Crystal  Symmetry  Method  Remark  Result
SmPt3Ge  P4/nmm, no. 129  r2SCAN meta-GGA  4f levels left out  computed electronic band gap 0.00 eV
Mg3(BO3)2  Pnnm  r2SCAN+U, scaled to measurement  -  Mn²⁺ emission energy (r2SCAN+U) 1.78 eV
SrAl4O7  P63/m  r2SCAN meta-GGA  -  incompressibility 166 GPa
CaCu3Pt3O8  R3, no. 146  r2SCAN meta-GGA  -  volume per atom 11.5 Å³/atom
Zr3Os3GeP2(10-11) slab  P-62m, no. 189  r2SCAN meta-GGA  -  surface energy σ 2.15 J/m^2
Ti2VN3  Immm, no. 71  r2SCAN meta-GGA  -  ΔEf -1.73 eV per atom
NaAu4In2  I4/mmm, no. 139  r2SCAN meta-GGA  -  ΔEf -0.27 eV per atom
Bi25RuO40  R3, no. 146  HSE06 hybrid DFT  -  computed smallest direct band-gap energy Eg,dir 2.92 eV; computed SOC-corrected band gap 2.37 eV